Simulation summary

Within r²SCAN, AlIn3P2As2 (Fmm2) is found to have a hole effective mass mh* harmonically averaged over directions of 0.179 m_e.